First-principles data

According to r²SCAN+U+rVV10, alpha-MoCl₃ in C2/m has a field gradient Vzz (Mo) of -0.088 ×10²¹ V/m², a field gradient's asymmetry (Mo) of 0.35, a quadrupole coupling size (Mo) of 0.047 MHz and a highest NQR line (Mo) of 0.014 MHz.
According to r²SCAN, orthorhombic GaY₄CSb in Cmcm has a field gradient Vzz (Sb) of -9.95 ×10²¹ V/m², a field gradient's asymmetry (Sb) of 0.09, a quadrupole coupling size (Sb) of 131 MHz and a highest NQR line (Sb) of 39.1 MHz.
According to r²SCAN+rVV10, monoclinic BaGe₂Br₆ in C2/m has a field gradient Vzz (Ba) of -1.00 ×10²¹ V/m², a field gradient's asymmetry (Ba) of 0.68, a quadrupole coupling size (Ba) of 5.68 MHz, a highest NQR line (Ba) of 3.05 MHz, a field gradient Vzz (Ge) of -6.25 ×10²¹ V/m² and a field gradient's asymmetry (Ge) of 0.10.
At the r²SCAN+rVV10 level, PdTeI in P42/mmc shows a field gradient Vzz (Te) of 5.45 ×10²¹ V/m², a field gradient's asymmetry (Te) of 0.60, a field gradient Vzz (I) of -43.2 ×10²¹ V/m², a field gradient's asymmetry (I) of 0.30, a quadrupole coupling size (I) of 718 MHz and a highest NQR line (I) of 212 MHz.
At the r²SCAN+rVV10 level, monoclinic CoTaTe₂ (cobalt tantalum telluride) in P2₁/c shows a field gradient Vzz (Co) of 3.48 ×10²¹ V/m², a field gradient's asymmetry (Co) of 0.94, a quadrupole coupling size (Co) of 35.4 MHz, a highest NQR line (Co) of 6.86 MHz, a field gradient Vzz (Ta) of 23.6 ×10²¹ V/m² and a field gradient's asymmetry (Ta) of 0.60.
At the r²SCAN+rVV10 level, InOF in Pmmn shows a field gradient Vzz (In) of 10.3 ×10²¹ V/m², a field gradient's asymmetry (In) of 0.89, a quadrupole coupling size (In) of 193 MHz, a highest NQR line (In) of 29.9 MHz, a field gradient Vzz (O) of 3.52 ×10²¹ V/m² and a field gradient's asymmetry (O) of 0.23.
According to r²SCAN, orthorhombic intermetallic HfNbRu₂ in Pmma has a field gradient Vzz (Hf) of -1.29 ×10²¹ V/m², a field gradient's asymmetry (Hf) of 0.50, a quadrupole coupling size (Hf) of 105 MHz, a highest NQR line (Hf) of 21.9 MHz, a field gradient Vzz (Nb) of -0.43 ×10²¹ V/m² and a field gradient's asymmetry (Nb) of 0.93.
According to r²SCAN+rVV10, C19H16ClNO in P-1 has a field gradient Vzz (O) of 16.9 ×10²¹ V/m², a field gradient's asymmetry (O) of 0.58, a quadrupole coupling size (O) of 10.5 MHz, a highest NQR line (O) of 2.97 MHz, a field gradient Vzz (N) of -8.87 ×10²¹ V/m² and a field gradient's asymmetry (N) of 0.11.
At the r²SCAN level, hexagonal intermetallic Mg₆AgSn in P-6m2 shows a field gradient Vzz (Ag) of -0.60 ×10²¹ V/m², a field gradient's asymmetry (Ag) of 0.00, a field gradient Vzz (Sn) of 2.80 ×10²¹ V/m² and a field gradient's asymmetry (Sn) of 0.00.
According to r²SCAN, tetragonal LaFeCoAs₂ (lanthanum iron cobalt arsenide) in I-4m2 has a field gradient Vzz (Co) of 3.56 ×10²¹ V/m², a field gradient's asymmetry (Co) of 0.90, a quadrupole coupling size (Co) of 36.2 MHz, a highest NQR line (Co) of 7.07 MHz, a field gradient Vzz (As) of 4.13 ×10²¹ V/m² and a field gradient's asymmetry (As) of 0.67.
According to r²SCAN+rVV10, C2H6N4O in P21/c has a field gradient Vzz (O) of 11.9 ×10²¹ V/m², a field gradient's asymmetry (O) of 0.96, a quadrupole coupling size (O) of 7.38 MHz and a highest NQR line (O) of 1.97 MHz.
At the r²SCAN+U level, Mg6MnO8 in Fm-3m shows a field gradient Vzz (Mg) of 0.63 ×10²¹ V/m², a field gradient's asymmetry (Mg) of 0.33, a quadrupole coupling size (Mg) of 3.01 MHz, a highest NQR line (Mg) of 0.886 MHz, a field gradient Vzz (Mn) of 0.008 ×10²¹ V/m² and a field gradient's asymmetry (Mn) of 0.00.
At the r²SCAN+U+rVV10 level, monoclinic NaMnInCl₄ (sodium manganese indium chloride) in P2₁/m shows a field gradient Vzz (Na) of -0.47 ×10²¹ V/m², a field gradient's asymmetry (Na) of 0.59, a quadrupole coupling size (Na) of 1.18 MHz, a highest NQR line (Na) of 0.622 MHz, a field gradient Vzz (Mn) of -1.93 ×10²¹ V/m² and a field gradient's asymmetry (Mn) of 0.56.
At the r²SCAN+U level, monoclinic FeTiF₆ (iron titanium fluoride) in C2 shows a field gradient Vzz (Ti) of -0.84 ×10²¹ V/m², a field gradient's asymmetry (Ti) of 0.48, a quadrupole coupling size (Ti) of 4.99 MHz and a highest NQR line (Ti) of 1.04 MHz.
At the r²SCAN level, cubic Ga₂Sc₆CO in Fm-3m shows a field gradient Vzz (Sc) of -6.92 ×10²¹ V/m², a field gradient's asymmetry (Sc) of 0.00, a quadrupole coupling size (Sc) of 36.8 MHz, a highest NQR line (Sc) of 7.89 MHz, a field gradient Vzz (Ga) of 0.00 ×10²¹ V/m² and a field gradient Vzz (C) of 0.00 ×10²¹ V/m².
According to r²SCAN, monoclinic CaPt₈P₂ (calcium platinum phosphide) in C2/m has a field gradient Vzz (Ca) of -1.74 ×10²¹ V/m², a field gradient's asymmetry (Ca) of 0.72, a quadrupole coupling size (Ca) of 1.71 MHz, a highest NQR line (Ca) of 0.347 MHz, a field gradient Vzz (P) of -2.96 ×10²¹ V/m² and a field gradient's asymmetry (P) of 0.84.